Calculated properties

HfO2 (Pca21), C on O's site next to Zr on Hf's site, charge -1, spin 1/2, on the O site with 4 Hf at a mean 2.18 Å, about C1 symmetry, nucleus: Zr with 6 O at 2.05 to 2.29 Å and 1 C at 2.19 Å, part of the defect, 2.19 Å from the atom with the most spin by DD-PBE0 on HSE06 geometries (remark: this charge is never the stable one; the electron may be partly the host's own; the isotropic part lacks core polarization) -> ⁹¹Zr anisotropic hyperfine coupling constant b (A∥ = a + 2b) -8.72 MHz
alpha-Al2O3 (No. 167), Ag at the Al position (Ag_{Al}), charge 0, spin 1, about C3 symmetry, nucleus: O with 3 Al at 1.82 to 1.95 Å and 1 Ag at 2.04 Å, 2.04 Å from the atom with the most spin, mean of 3 alike by HSE06 -> principal component of A(¹⁷O) with the smallest absolute value -13.6 MHz, intermediate-magnitude principal value of the ¹⁷O hyperfine tensor -13.7 MHz, principal component of A(¹⁷O) with the largest absolute value -62.1 MHz, A_iso^core(¹⁷O) 12.9 MHz
NH2/NH3-terminated AlN(0001) (3:1, one adsorbate on each top Al atom), C atom (bonded to 3 H and C; one of 3 alike) of intact adsorbed AlEt3, surface coverage 1.00 nm⁻² by HSE06 ΔSCF on r2SCAN+rVV10 geometries (remark: its lab check passed, but had no case like this; the slab has an unscreened polarization field; the slab's own field lowers the top's lines by roughly 0.55 eV against the substrate's) -> C 1s core-level binding energy (CLBE, from the surface's pre-adsorption vacuum level, aligned to one measured peak) 288.22 eV
clean ZrN(100) surface, ordered monolayer of the carboxylic acid C11H5F17O2 (R-COOH → RCOO* + ½ H2, R = 1H,1H,2H,2H-perfluorodecyl), 3.82 molecules/nm², 2 per cell by rev-vdW-DF2 (remark: this kind of calculation missed its lab check; such tilts were far too large) -> mean tilt angle θ of the tails relative to the surface normal 14 deg
amorphous In-Zn-O with In:Zn = 1:5, O atom (bonded to 4 Zn; 3.89 Å from the defect) at interstitial H (charge -1; as a hydroxyl; nearest metals Zn at 2.4 Å, Zn at 2.5 Å, Zn at 2.7 Å, Zn at 2.8 Å and In at 2.8 Å) by LAK on r2SCAN geometries (remark: such values missed their lab check; a learned potential made the glass; it may ionize in a larger cell; metals trap two of the electrons, and in HSE06 such forms are almost never as stable as charge +1; includes a lasting rearrangement of the glass) -> C_Q(¹⁷O) 2.75 MHz
gas-phase dissociation CrO2(OEt)2⁻ → CrO(OEt)2 + O⁻ by ωB97M-V//ωB97X-D3(BJ) (remark: not checked against measurements; the double hybrid and the other functionals disagree) -> fragmentation energy at 0 K 5.40 eV
pyrrole adsorbed on Si(111), with one H on each top Si atom, molecular adsorption, coverage 0.87 nm⁻² by rev-vdW-DF2//r2SCAN+rVV10 (remark: not checked against measurements) -> binding energy to the surface (negative if bound) -0.32 eV
w-GaN:Cr with Cr at 25% of cation sites, unstressed, one Ga36Cr12N48 SQS, +P to −P along the lowest unconstrained path located, 48 f.u. switched by r2SCAN+rVV10 (remark: an electronic state is unsure) -> volume per cation site (TS) 23.34 Å3, c/a ratio at the transition state 1.643
reaction Mo(CH2CHCH2)Cp(CO)2* → Mo(CH2CCH2)Cp(CO)2* + H* on Mo(321) precovered with 1.8 CH2CHCH2 per nm², cell cross-section 1.67 nm^2 by r2SCAN+rVV10//rev-vdW-DF2 (remark: the same calculation in rev-vdW-DF2 missed its lab check on clean surfaces' barriers; the layer rearranges into a higher form than its reference, and a lower one may exist; the search may have missed a lower arrangement of the layer; the clean surface was searched harder than the layer; it binds differently on the clean surface) -> transition-state energy relative to that on the clean surface, both referenced to the gas phase 0.76 eV
fluorinated rutile SnO2(110), with 4.7 terminal F and 4.7 bridging F per nm², reacted MoO2Cl2 (turned into Cl2FMoO2 (with F from the slab, on F and Sn)), coverage 0.78 per nm² by r2SCAN on r2SCAN+rVV10 geometries (remark: other products may be lower) -> ΔE_vac relative to the adsorbate-free surface 0.20 eV
La2Si2O7 (amorphous), reaction Si-O + HBr → Si-Br + H-O of one molecule with one Si-O bond, breaking one 1.66 Å bond, chosen for its low saddle-point energy, between an attacked Si with 4 O ligands and a leaving O linking 2 Si at an angle of 123° by transition-state theory on r2SCAN+rVV10 (remark: not checked against measurements; a learned potential made the glass; other bonds change too; the search is unsure in glasses with a metal; the highest of 2 saddles; the molecule is no longer intact at the start; rough, as the saddle's unstable mode wasn't resolved; no tunnelling or back reaction) -> log10 rate coefficient (s⁻¹, molecule already at the bond, 400 °C) 9.3, log10 rate coefficient (s⁻¹, molecule already at the bond, 900 °C) 10.9
subsurface oxygen occupying an interstitial position in Al-terminated theta-CuAl2(001), 5.5 O/nm² adlayer (4 per cell), weakest-bound atom placed in its most stable position 2.15 to 5 Å beneath the surface, all others adsorbed by rev-vdW-DF2 -> Δz of O from the topmost clean-surface atoms (positive outward) -3.66 Å, O–Al NN distance 1.87 Å, d(O–O) to the nearest other atom of the adlayer 5.86 Å, q_Bader(O) -1.83 e
zinc oxide ZnO, N–Zn defect pair (N_{O}–Zn_{i}), most stable configuration of each charge state by HSE06 (remark: not checked against measurements) -> relaxation volume for q = +2, E_F at the VBM 17.1 Å3, relaxation volume (charge state +2, electron reservoir at the CBM) 22.2 Å3, formation energy shift per percent of tensile biaxial (001) strain, q = +2, at E_F = E_V -210 meV/%, dE_f/dε for uniaxial stress ∥ [100] (ε > 0 in tension, q = +2, E_F = E_VBM, min. over orientations) -75 meV/%, formation energy change per unit tensile strain under [100] uniaxial stress, highest value over orientations, q = +2, E_F at the valence band maximum -49 meV/%
amorphous 3:2:1 indium-gallium-zinc oxide, O atom (bonded to 2 In and 1 Ga; 3.05 Å from the defect) at an O vacancy (charge 0; the missing O was bonded to 3 In and 1 Ga; nearest metals In at 1.9 Å, In at 2.1 Å, In at 2.4 Å, Ga at 2.4 Å and Ga at 3.7 Å) by r²SCAN (remark: not checked against measurements; a learned potential made the glass; it may ionize in a larger cell; with the core hole its sign may differ) -> initial-state ΔBE(O 1s) vs. the O mean in the defect-free film -0.26 eV, initial-state ΔBE(O 1s) vs. the same atom without the defect 0.05 eV
4H-SiC, Mg–C defect pair (Mg_{Si}–C_{i}), 4H polytype, charge -1, spin 1/2, on the quasi-cubic site of Si, about Cs symmetry, nucleus: C with 3 Si at 1.82 Å and 1 Mg at 2.05 Å, 2.95 Å from the atom with the most spin, mean of 2 alike by r2SCAN on HSE06 geometries (remark: in a test radical the isotropic part was over 25% off the all-electron value) -> isotropic ¹³C hyperfine coupling constant 8.67 MHz, ¹³C anisotropic hyperfine parameter b (A∥ = a + 2b) 1.46 MHz
GaN(10-10) whose top Ga and N atoms carry one OH and one H respectively, after Cl has displaced 1.0 OH per nm², reaction OH(surface) + HCl(g) → Cl(surface) + H2O(g), 0.99 nm^2 surface supercell by HSE06//r2SCAN+rVV10 (remark: not checked against measurements) -> integral reaction energy at this coverage, averaged from zero coverage -0.55 eV